DFT results

Task: estimate the r2SCAN result for Hf dissolved in AuAl2 (Fm-3m, No. 225) (rich limits set by the pure elements or spontaneous vacancies, ignoring other compounds) (remark: this method missed its lab check).
Answer: equilibrium activation energy Q for diffusion via Al vacancies in the Au-rich limit, measured from its lowest-energy site 2.16 eV and Al-rich equilibrium activation enthalpy of diffusion via V_Al, with its most stable site as the zero of energy 2.89 eV

Q: What does RPBE on r2SCAN geometries give for Mn dissolved in RhAl (Pm-3m, No. 221) (rich limits set by the pure elements or spontaneous vacancies, ignoring other compounds) (remark: the same calculation in r2SCAN missed its lab check)?
A: The equilibrium activation energy Q for diffusion via Al vacancies in the Rh-rich limit, measured from its lowest-energy site is 2.46 eV and the Al-rich equilibrium activation enthalpy of diffusion via V_Al, with its most stable site as the zero of energy is 5.15 eV.

Task: estimate the r2SCAN result for Be dissolved in TiAl3 (I4/mmm, No. 139) (rich limits set by the pure elements or spontaneous vacancies, ignoring other compounds) (remark: this method missed its lab check; this route is in doubt).
Answer: equilibrium activation energy Q for diffusion via Al vacancies in the Ti-rich limit, measured from its lowest-energy site 3.11 eV and Al-rich equilibrium activation enthalpy of diffusion via V_Al, with its most stable site as the zero of energy 3.69 eV

Task: estimate the r2SCAN result for Ir dissolved in RuAl (Pm-3m, No. 221) (rich limits set by the pure elements or spontaneous vacancies, ignoring other compounds) (remark: this method missed its lab check; this route is in doubt).
Answer: equilibrium activation energy Q for diffusion via Al vacancies in the Ru-rich limit, measured from its lowest-energy site 7.13 eV and Al-rich equilibrium activation enthalpy of diffusion via V_Al, with its most stable site as the zero of energy 11.41 eV

Q: What does optB86b-vdW on r2SCAN geometries give for dissolved Sb in Al3Sc (Pm-3m) (rich limits set by the pure elements or spontaneous vacancies, ignoring other compounds) (remark: the same calculation in r2SCAN missed its lab check)?
A: The Al-rich equilibrium activation enthalpy of diffusion via V_Al, with its most stable site as the zero of energy is 2.07 eV and the equilibrium activation energy Q for diffusion via Al vacancies in the Sc-rich limit, measured from its lowest-energy site is 1.43 eV.

Task: estimate the r2SCAN result for Sb dissolved in Ni2Al3 (P-3m1, No. 164) (rich limits set by the pure elements or spontaneous vacancies, ignoring other compounds) (remark: this method missed its lab check; this route is in doubt).
Answer: equilibrium activation energy Q for diffusion via Al vacancies in the Ni-rich limit, measured from its lowest-energy site 2.81 eV and Al-rich equilibrium activation enthalpy of diffusion via V_Al, with its most stable site as the zero of energy 3.87 eV

Q: What does optB86b-vdW on r2SCAN geometries give for K dissolved in OsAl (Pm-3m, No. 221) (rich limits set by the pure elements or spontaneous vacancies, ignoring other compounds) (remark: the same calculation in r2SCAN missed its lab check)?
A: The equilibrium activation energy Q for diffusion via Al vacancies in the Os-rich limit, measured from its lowest-energy site is 6.62 eV and the Al-rich equilibrium activation enthalpy of diffusion via V_Al, with its most stable site as the zero of energy is 8.83 eV.